We ran r2SCAN on r2SCAN+rVV10 geometries on a surface N atom (bonded to H and Si, and to Si of the adsorbate; donating an H bond to N; level with the adsorbate-free surface's top heavy atom) beside the adsorbed product of the step N-SiH2I* + NH3 → N-SiH2(NH2)* + HI (earlier: SiH2I2 binds at N-H and loses I as HI) on β-Si3N4(0001) surface with 6.0 NH2 and 6.0 NH groups per nm² (at a coverage of 0.67/nm²) (remark: the product may have lower forms) and found that its Bader charge on N in the ground state is -2.03 e and its final-state partial charge on N from Bader analysis, including the charge of the core hole is -1.60 e.